Computed values

Formula  Symmetry  Case  Functional  Result
bismuth trisulfide  Pccn  under biaxial strain of +1.6% in the (001) plane  DFT (r2SCAN)  longest Bi bond length in the first coordination shell 3.649 Å; strain perpendicular to the (001) plane -0.138 %
monoclinic barium bismuthate  C2/m  +1.5% [001] uniaxial strain  DFT (r2SCAN)  longest Bi bond length in the first coordination shell 2.311 Å; strain averaged over the two transverse directions -0.477 %